Crystal, System, Method, Remark, Bare-surface work function Φ0 [eV]
clean tantalum (110) surface, "ordered monolayer of the carboxylic acid C13H23F3O2 (R-COOH → RCOO* + ½ H2, R = 12,12,12-trifluorododecyl), 3.26 molecules per nm², 1 per cell", optB88-vdW on rev-vdW-DF2 geometries, not checked against measurements; noisy by about 0.05 eV, 4.98
clean aluminum (111) surface, "ordered monolayer of the carboxylic acid C13H23F3O2 (R-COOH → RCOO* + ½ H2, R = 12,12,12-trifluorododecyl), 4.84 molecules per nm², 1 per cell", optB88-vdW on rev-vdW-DF2 geometries, not checked against measurements; noisy by about 0.05 eV, 4.26
clean copper (100) surface, "ordered monolayer of the sulfonic acid C10H5F17O3S (R-SO3H → RSO3* + ½ H2, R = 1H,1H,2H,2H-perfluorodecyl), 2.25 molecules per nm², 1 per cell", optB88-vdW on rev-vdW-DF2 geometries, not checked against measurements; noisy by about 0.05 eV, 4.85
"unpassivated θ-TaN(0001), Ta-terminated", "ordered monolayer of the phosphonic acid C10H6F17O3P (R-PO(OH)2 → RPO3H* + ½ H2, R = 1H,1H,2H,2H-perfluorodecyl), 3.36 molecules per nm², 1 per cell", optB88-vdW on rev-vdW-DF2 geometries, not checked against measurements; noisy by about 0.05 eV, 5.26